{"formula": "interface-adjacent O vacancy for o-HfO2(100) on a-Al2O3", "case": "interface 2, depth 0.1 Å into a-Al2O3, CN(Al) = 2, CN(Hf) = 2", "xc": "r2SCAN", "remark": "one site in one model; shallow levels aren't counted; a lower structure may be missing", "stable charge with the Fermi level at the VBM of orthorhombic HfO2 [e]": 2, "stable charge with the Fermi level at the CBM of orthorhombic HfO2 [e]": -2}